DFT results

r2SCAN meta-GGA predicts that Sc₃ZrIr₃ [R3̄, No. 148] (ISPIN = 1) has a shear modulus of 52.8 GPa and a Young's modulus of 142 GPa.
As measured, Si (diamond, Fd-3m) has a bulk modulus of 97.88 GPa. r2SCAN+rVV10 gives Si (ISPIN = 1) a bulk modulus of 98 GPa.
r2SCAN meta-GGA predicts that the (111) HfNi₅ surface [F4̄3m, No. 216] has a surface energy of 2.36 J/m2.
the RPA on the bulk modulus (on r2SCAN's orbitals) predicts that CsCl-type MgAu has a bulk modulus by the RPA of 93.7 GPa.
r2SCAN meta-GGA predicts that the (201) Hf₅Co surface [Cmcm, No. 63] (ISPIN = 1) has a surface energy of 1.96 J/m2.
r2SCAN with independent particles and G0W0's gap, where absorption reaches 1 per μm predicts that Lu2Sn2O7 [Fd-3m] (gap: G0W0, wavelength: 589, thickness: 500) (remark: 0.47 eV above the gap) has a photon energy at which absorption reaches 1 per μm of 5.47 eV.
AFQMC on cohesion (against r2SCAN) gives Ca₂BeN₂ [C2/m, No. 12] a correction by AFQMC to the cohesive energy of -0.20 eV per atom.
r2SCAN+rVV10 gives Mg5O4(OH)2 [R-3m] a shear modulus of 86 GPa and a Young's modulus of 205 GPa.